DFT results

According to hybrid DFT (HSE06), SmBiNi2O6 (R3) (remark: 4f levels left out) has a calculated E_g^dir of 2.19 eV and a calculated fundamental gap including spin–orbit effects of 2.01 eV.